1. Al in place of one Si atom 5.1 Å below the Si-terminated PtSi(011) surface, axes b < a < c: BEEF-vdW on rescaled rev-vdW-DF2 geometries (remark: the same calculation in rev-vdW-DF2 missed its lab check on pure metals) Al_Si defect formation energy with chemical potentials from solid Al and solid Si -0.82 eV